DFT results

## GaN (gallium mononitride), Au substituting for Ga (Au_Ga), charge 0, spin 1, about Cs symmetry, nucleus: Ga with 4 N at 1.94 to 1.95 Å, 3.24 Å from the atom with the most spin, mean of 2 alike
DFT-HSE06 results
remark: the ground state is unsure; the isotropic part lacks core polarization
smallest-magnitude principal value of the ⁶⁹Ga hyperfine tensor: -25.5 MHz
intermediate-magnitude principal value of the ⁶⁹Ga hyperfine tensor: -26.1 MHz
largest-magnitude principal value of the ⁶⁹Ga hyperfine tensor: -27.1 MHz